DFT results

| Formula | System | Method | Remark | Result |
|---|---|---|---|---|
| solid Cd(Me)2 | molecular crystal, space group P21/c, Z = 4 in the primitive cell | rev-vdW-DF2 | this method missed its lab check on differences between like compounds; melting and decomposition are ignored; this method overstates metal-organics' vapor pressures, on average over tenfold; this functional's sublimation energies depend on the pseudopotentials | log10 of the vapor pressure in Pa (-100 °C) -0.5; log10 of the vapor pressure in Pa (-50 °C) 2.6; log10 of the vapor pressure in Pa (0 °C) 4.5; log10 of the vapor pressure in Pa (25 °C) 5.2; sublimation temperature at a vapor pressure of 1 Torr 214 K |
| solid-state Ti(NO3)4 | molecular crystal, space group P21/c, Z = 4 in the primitive cell | r2SCAN-D4//rev-vdW-DF2 | the same calculation in rev-vdW-DF2 missed its lab check on differences between like compounds; melting and decomposition are ignored | log10 of the vapor pressure in Pa (-50 °C) -1.1; log10 of the vapor pressure in Pa (0 °C) 2.0; log10 of the vapor pressure in Pa (25 °C) 3.1; log10 of the vapor pressure in Pa (50 °C) 4.1; sublimation temperature at a vapor pressure of 1 Torr 276 K |
| solid Ga2(C12H18N2O2)(Me)4 (C12H18N2O2 has SMILES CC([O-])=CC(C)=NCCN=C(C)C=C(C)[O-]) | molecular crystal, space group P-1, 1 formula unit per primitive cell, hypothetical packing copied from the Al analogue | r2SCAN+rVV10//rev-vdW-DF2 | the same calculation in rev-vdW-DF2 missed its lab check on differences between like compounds; melting and decomposition are ignored | log10 of the vapor pressure in Pa (25 °C) -8.1; log10 of the vapor pressure in Pa (125 °C) -1.4; log10 of the vapor pressure in Pa (175 °C) 0.9; log10 of the vapor pressure in Pa (225 °C) 2.6; sublimation temperature at a vapor pressure of 1 Torr 482 K |
| solid Hf(C7H7)(C5H5) (C7H7 has SMILES C1=CC=C[CH-]C=C1) | molecular crystal, space group Pnma, 4 formula units per primitive cell, hypothetical packing copied from the Zr analogue | r2SCAN-D4//rev-vdW-DF2 | the same calculation in rev-vdW-DF2 missed its lab check on differences between like compounds; melting and decomposition are ignored; this method overstates metal-organics' vapor pressures, on average over tenfold; a very soft mode may overstate the entropy and pressure | log10 of the vapor pressure in Pa (25 °C) -0.7; log10 of the vapor pressure in Pa (100 °C) 2.4; log10 of the vapor pressure in Pa (150 °C) 3.9; log10 of the vapor pressure in Pa (200 °C) 5.0; sublimation temperature at a vapor pressure of 1 Torr 364 K |
| solid C2H8ClNOSi (SMILES C[N+]1(C)O[SiH2-]1Cl) | molecular crystal, space group P-1, Z = 2 in the primitive cell | PBE0-D4//rev-vdW-DF2 | the same calculation in rev-vdW-DF2 missed its lab check on differences between like compounds; melting and decomposition are ignored; the molecule's bonding changes as it leaves the crystal | log10 of the vapor pressure in Pa (-50 °C) 1.6; log10 of the vapor pressure in Pa (0 °C) 4.1; log10 of the vapor pressure in Pa (25 °C) 5.0; log10 of the vapor pressure in Pa (50 °C) 5.7; sublimation temperature at a vapor pressure of 1 Torr 232 K |
| solid Al(PMe3)Cl3 | molecular crystal, space group P21/m, 2 formula units per primitive cell | PBE0-D4//rev-vdW-DF2 | the same calculation in rev-vdW-DF2 missed its lab check on differences between like compounds; melting and decomposition are ignored; this method overstates metal-organics' vapor pressures, on average over tenfold | log10 of the vapor pressure in Pa (25 °C) -1.9; log10 of the vapor pressure in Pa (75 °C) 0.6; log10 of the vapor pressure in Pa (125 °C) 2.5; log10 of the vapor pressure in Pa (175 °C) 3.9; sublimation temperature at a vapor pressure of 1 Torr 388 K |
| solid Ga2(NHtBu)2Cl4 | molecular crystal, space group P21/c, Z = 2 in the primitive cell | rev-vdW-DF2 | this method missed its lab check on differences between like compounds; melting and decomposition are ignored; this method overstates metal-organics' vapor pressures, on average over tenfold; a very soft mode may overstate the entropy and pressure; this functional's sublimation energies depend on the pseudopotentials | log10 of the vapor pressure in Pa (25 °C) -4.0; log10 of the vapor pressure in Pa (100 °C) 0.2; log10 of the vapor pressure in Pa (150 °C) 2.1; log10 of the vapor pressure in Pa (200 °C) 3.7; sublimation temperature at a vapor pressure of 1 Torr 423 K |
| solid Zn2(C8H18NO)2(Et)2 (C8H18NO has SMILES CC(CN(C)C)C(C)(C)[O-]) | molecular crystal, space group P21/c, Z = 2 in the primitive cell | r2SCAN-D4//rev-vdW-DF2 | the same calculation in rev-vdW-DF2 missed its lab check on differences between like compounds; melting and decomposition are ignored; this method overstates metal-organics' vapor pressures, on average over tenfold | log10 of the vapor pressure in Pa (25 °C) -2.6; log10 of the vapor pressure in Pa (125 °C) 2.6; log10 of the vapor pressure in Pa (175 °C) 4.3; log10 of the vapor pressure in Pa (225 °C) 5.6; sublimation temperature at a vapor pressure of 1 Torr 387 K |